Computed values

crystal & symmetry & system & theory & remark & result \\
\hline
Li$_{2}$AgCd & - & (100) film, about 11 Å thick ({110} on the underlying cubic axes), with Cu for the outermost Ag & PBE & doubtful & average DOS within approximately ±0.2 eV of the Fermi level 0.403 states/eV per atom \\
monoclinic Pd$_{2}$Au$_{3}$Ag & C2/m, No. 12 & - & LDA & - & average DOS within approximately ±0.2 eV of the Fermi level 0.341 states/eV per atom \\
(100) tetragonal SrCu$_{2}$Ge$_{2}$ surface & I4/mmm, No. 139 & 4.2 Å film & PBEsol & doubtful & average DOS within approximately ±0.2 eV of the Fermi level 0.601 states/eV per atom \\
PdNiGe2 & Pmc21 & (010) surface, 6.0 Å film & r2SCAN & - & average DOS within approximately ±0.2 eV of the Fermi level 0.574 states/eV per atom \\
trigonal Ge$_{3}$C & P3m1, No. 156 & - & PBEsol & - & average DOS within approximately ±0.2 eV of the Fermi level 0.212 states/eV per atom; ⟨v$_{F}$⟩ 4.780 10⁵ m/s \\
CuMnAs & P4/nmm & (100) surface, 7.1 Å film & PBE & not the ground state & average DOS within approximately ±0.2 eV of the Fermi level 0.625 states/eV per atom; degree of spin polarisation around E$_{F}$ -9.41 %; maximum site-projected spin moment 3.175 μ_B \\
(10-11) rhombohedral AuAg surface & R-3m, No. 166 & 7.5 Å film & PBEsol & - & average DOS within approximately ±0.2 eV of the Fermi level 0.289 states/eV per atom \\
(100) tetragonal CaMoS$_{2}$Cl surface & I-4m2, No. 119 & 3.8 Å film & PBE & - & average DOS within approximately ±0.2 eV of the Fermi level 0.870 states/eV per atom \\
(001) rutile-type RuO$_{2}$ surface & - & 15.5 Å film & PBE & - & average DOS within approximately ±0.2 eV of the Fermi level 0.477 states/eV per atom \\
(11-20) trigonal FePtNi surface & P3m1, No. 156 & 4.0 Å film & PBE & - & average DOS within approximately ±0.2 eV of the Fermi level 1.127 states/eV per atom; degree of spin polarisation around E$_{F}$ -60.99 %; maximum site-projected spin moment 3.002 μ_B \\
RhCo & P-6m2 & (11-20) surface, 5.2 Å film & vdW-DF-cx & - & average DOS within approximately ±0.2 eV of the Fermi level 1.592 states/eV per atom; degree of spin polarisation around E$_{F}$ -28.55 %; maximum site-projected spin moment 1.970 μ_B \\
(001) eta-AuSn$_{4}$ surface & Ccce, No. 68 & 6.4 Å film & PBE & - & average DOS within approximately ±0.2 eV of the Fermi level 0.393 states/eV per atom \\
(110) tetragonal ordered Hf$_{0.5}$Ti$_{0.5}$N surface & P4/mmm, No. 123 & 4.4 Å film & RPBE & - & average DOS within approximately ±0.2 eV of the Fermi level 0.531 states/eV per atom \\
(111) fcc Pd surface & - & 11.2 Å film & PBE & - & average DOS within approximately ±0.2 eV of the Fermi level 2.214 states/eV per atom \\
(100) orthorhombic IrPtGe$_{2}$ surface & Pmn2$_{1}$, No. 31 & 3.7 Å film & PBEsol & - & average DOS within approximately ±0.2 eV of the Fermi level 0.710 states/eV per atom \\
(11-20) rhombohedral AuSbTe$_{2}$ surface & R3m, No. 160 & 6.2 Å film & RPBE & - & average DOS within approximately ±0.2 eV of the Fermi level 0.502 states/eV per atom \\
4H-Au & P63/mmc & (0001) surface, 11.9 Å film & PBE & - & average DOS within approximately ±0.2 eV of the Fermi level 0.322 states/eV per atom \\
CoPdNi & - & (11-20) film, about 8 Å thick, with In for the outermost Pd & PW91 & - & average DOS within approximately ±0.2 eV of the Fermi level 1.218 states/eV per atom; degree of spin polarisation around E$_{F}$ -65.87 %; maximum site-projected spin moment 1.900 μ_B \\
hexagonal WPI & P6$_{3}$mc, No. 186 & sheet, 2 layers & PBE+D3(BJ) & - & average DOS within approximately ±0.2 eV of the Fermi level 0.497 states/eV per atom \\
NiSi & Pmmn & - & PBE & - & average DOS within approximately ±0.2 eV of the Fermi level 0.290 states/eV per atom; ⟨v$_{F}$⟩ 5.680 10⁵ m/s \\
LaAl2Pb2 & P-3m1 & (10-11) surface, 3.6 Å film & PBE & - & average DOS within approximately ±0.2 eV of the Fermi level 0.896 states/eV per atom \\
SnNbVS6 & Cm & sheet, 1 layer & PBE+D3(BJ) & - & average DOS within approximately ±0.2 eV of the Fermi level 0.406 states/eV per atom; degree of spin polarisation around E$_{F}$ 23.95 %; maximum site-projected spin moment 0.868 μ_B \\
(110) B2 FeRh surface & Pm-3m, No. 221 & 8.5 Å film & optB88-vdW & - & average DOS within approximately ±0.2 eV of the Fermi level 0.836 states/eV per atom; degree of spin polarisation around E$_{F}$ -65.58 %; maximum site-projected spin moment 3.280 μ_B \\
PdTeSe & P3m1 & (11-20) surface, 9.9 Å film & PBE & - & average DOS within approximately ±0.2 eV of the Fermi level 0.291 states/eV per atom \\